DFT results

- AsHO5Te (space group P2_1/c): r²SCAN+rVV10 shifted to the HSE06 gap 589 nm refractive index for polarization 3° off the c-axis 1.89, refractive index at 589 nm nearly normal to the bc plane 1.99, refractive index along the b axis at 589 nm 2.08
- C11H9ClO4 (space group P2_1): r²SCAN+rVV10 shifted to the HSE06 gap n (λ = 589 nm, E at 19° to a) 1.66, refractive index along the b axis at 589 nm 1.86, 589 nm refractive index for polarization 24° off the c-axis 2.60
- TiOF2 (space group C2221): r²SCAN shifted to the HSE06 gap real part of the refractive index for E ∥ a at 589 nm 1.88, refractive index along the b axis at 589 nm 1.89, RI at 589 nm (along c) 2.02
- Rb3LiCu2F9 (space group P-3m1): r²SCAN shifted to the HSE06 gap real part of the refractive index at 589 nm with the electric field perpendicular to c 1.64, RI at 589 nm (along c) 1.63
- BBaSe3 (space group P2_1/c): r²SCAN+rVV10 shifted to the HSE06 gap n (λ = 589 nm, E nearly ⊥ ab) 2.48, n (λ = 589 nm, E at 4° to a) 2.61, refractive index along the b axis at 589 nm 3.75
- BN2Na3 (space group P2_1/c): r²SCAN shifted to the HSE06 gap 589 nm refractive index for polarization 3° off the c-axis 1.72, refractive index along the b axis at 589 nm 1.83, refractive index at 589 nm nearly normal to the bc plane 1.89
- Ca4CoO6 (space group R-3c): r²SCAN+U shifted to the HSE06 gap real part of the refractive index at 589 nm with the electric field perpendicular to c 2.25, RI at 589 nm (along c) 2.27
- Cl6InNa2V (space group P1): r²SCAN+U+rVV10 shifted to the HSE06 gap 589 nm refractive index for polarization 38° off the c-axis 1.66, 589 nm refractive index for polarization 53° off the c-axis 1.72, n(589 nm) at 35° from the b axis 1.87